Computed values

Formula  Symmetry  Case  Theory  Result
tantalum vanadium gallium silicide Ta4V6GaSi  P-3m1, trigonal  -  PET-OMat-S (machine-learned potential)  elastic constant C44 80.21 GPa; Poisson's ratio (Hill average) 0.330; longitudinal speed of sound in a polycrystal 5.155 km/s; transverse speed of sound in a polycrystal 2.599 km/s; elastic Debye temperature 352.0 K
intermetallic Mn6CoPtNi4  Amm2, orthorhombic  -  r²SCAN  formation energy -0.36 eV/atom
SnZnSi2O6  R3, rhombohedral  fixed SnZnGe2O6 cell  HSE06+BSE  median energy of the optical transitions 7.484 eV
PdNiAu6  I4/mmm  +2% biaxial strain in the (001) plane, other dimensions held  vdW-DF3-opt1  theoretical band gap 0.00 eV